B2GP-PLYP-D3(BJ)//ωB97X-D3(BJ) predicts that the gas-phase dissociative ionization e⁻ + AlMe(SMe) → Al(SMe) + CH3⁺ + 2 e⁻ (remark: not checked against measurements) has a 0 K thermochemical threshold energy of 11.48 eV.

CCSD(T)//ωB97X-D3(BJ) gives the gas-phase dissociative ionization e⁻ + InMe(PH3) → In(PH3) + CH3⁺ + 2 e⁻ (remark: not checked against measurements) a 0 K thermochemical threshold energy of 12.10 eV.

ωB97M-V//ωB97X-D3(BJ) predicts that the gas-phase dissociative ionization e⁻ + RhCp(CO)(CNMe) → Rh(CO)(CNMe) + Cp⁺ + 2 e⁻ (CNMe: methyl isocyanide) (remark: not checked against measurements) has a 0 K thermochemical threshold energy of 11.70 eV.

PBE0-D3(BJ)//ωB97X-D3(BJ) predicts that the H-loss channel forming IrO2H⁻ in DEA to gaseous IrO2H2 (remark: not checked against measurements) has a 0 K thermochemical threshold energy of -0.05 eV.

ωB97M-V//ωB97X-D3(BJ) gives the gas-phase dissociative ionization e⁻ + MoOCl(OMe) → MoCl(OMe) + O⁺ + 2 e⁻ (remark: not checked against measurements) a 0 K thermochemical threshold energy of 20.40 eV.

PBE0-D3(BJ)//ωB97X-D3(BJ) gives the gas-phase dissociative electron attachment e⁻ + SiI(OMe) → Si(OMe) + I⁻ (remark: not checked against measurements) a 0 K thermochemical threshold energy of 0.22 eV.

B2GP-PLYP-D3(BJ)//ωB97X-D3(BJ) gives the gas-phase dissociative electron attachment e⁻ + c-C2H4O → C2H3O⁻ (SMILES [CH]1CO1) + H (parent molecule: ethylene oxide) (remark: not checked against measurements) a 0 K thermochemical threshold energy of 3.93 eV.

B2GP-PLYP-D3(BJ)//ωB97X-D3(BJ) gives the reaction CClBr2(g) + e⁻ → CBr2⁺(g) + Cl⁻(g) + e⁻ (remark: not checked against measurements) a 0 K thermochemical threshold energy of 8.12 eV.

r2SCAN-D4//ωB97X-D3(BJ) predicts that the gas-phase dissociative electron attachment e⁻ + InMe(SiMe3) → InMe + SiMe3⁻ (remark: not checked against measurements) has a 0 K thermochemical threshold energy of 0.41 eV.

CCSD(T)//ωB97X-D3(BJ) predicts that the gas-phase dissociative electron attachment e⁻ + SiH3(NHMe) → SiH2(NHMe) + H⁻ (remark: not checked against measurements) has a 0 K thermochemical threshold energy of 3.11 eV.

B2GP-PLYP-D3(BJ)//ωB97X-D3(BJ) predicts that the reaction HfCl3(OAc)(g) + e⁻ → HfCl2(OAc)⁺(g) + Cl⁻(g) + e⁻ (remark: not checked against measurements) has a 0 K thermochemical threshold energy of 8.04 eV.

r2SCAN-D4//ωB97X-D3(BJ) predicts that the reaction SiOFBr(g) + e⁻ → SiFBr⁺(g) + O(g) + 2e⁻ (remark: not checked against measurements) has a 0 K thermochemical threshold energy of 15.16 eV.